Calculated properties

gas-phase abstraction reaction of H atoms with Nb(CH$_3$)$_3$Cl$_2$ to give Nb(CH$_2$)(CH$_3$)$_2$Cl$_2$ and H$_2$ by ωB97X-D3(BJ) → d(H–H) of the new bond in the second product 0.76 Å, Mayer bond index for the second product's new H-H bond 1.00